Calculated properties

| compound | space group | theory | mean density of states in a window of roughly ±0.4 eV centred on EF [states/eV per atom] |
|---|---|---|---|
| dinickel germanide | P-62m | r²SCAN+rVV10+SOC | 0.445 |